First-principles data

We ran r2SCAN on tetragonal Nb₅Mo₃ [P4/mmm] (under uniaxial strain of -2.4% in the [001] direction) and found that its volume is 17 Å^3/atom.
We ran r2SCAN+D3(BJ) on trigonal ordered Zr₀.₂Ti₀.₈Te₂ [P-3m1] and found that its electronic density of states near the Fermi level (within about 0.4 eV) is 0.452 states/eV per atom, its Hill shear modulus is 21.93 GPa, its modulus of elasticity (Hill average) is 53.50 GPa, its c11 is 82.33 GPa, its c12 is 19.25 GPa and its c13 is 14.48 GPa.
When orthorhombic ordered Cd₀.₅Zn₀.₅Te [Pna2₁] (under uniaxial strain of -1.2% in the [001] direction) is calculated with bond-order (force field), the E_strained − E_unstrained is 0.933 meV per atom and the stress along the uniaxial loading direction (positive for tension) is -0.818 GPa.
When orthorhombic In₅GaAs₃Sb₃ [Pmm2] (biaxial ε∥ = +0.75%, (100) plane) is calculated with r2SCAN, the first-shell As bond distance (max.) is 2.688 Å and the out-of-plane strain normal to (100) is -0.488 %.
We ran optB86b-vdW on tetragonal Cr₅B₃ [I4/mcm] (biaxial ε∥ = +1.5%, (001) plane) and found that its electronic density of states near the Fermi level (within about 0.4 eV) is 0.847 states/eV per atom.
We ran r2SCAN on tetragonal Mg₄Sc₅Ni [P4/mmm] (under uniaxial strain of +1% in the [001] direction) and found that its volume is 22 Å^3/atom.
We ran r2SCAN+D3(BJ) on tetragonal C₄H₈I₄Sn [P-42₁c] and found that its lowest zone-centre optic mode frequency (negative when imaginary) is 16.19 cm-1.
When rhombohedral copper(II) carbodiimide [R-3m] (under uniaxial strain of -3% in the [0001] direction) is calculated with r2SCAN, the unit cell dimension a is 3.207 Å, the unit-cell parameter c is 13.54 Å, the calculated density is 4.278 g/cm^3, the average nearest-neighbor distance ⟨dNN⟩ is 1.452 Å, the shortest center-to-vertex distance in the N coordination polyhedron is 1.230 Å and the first-shell N bond distance (max.) is 1.230 Å.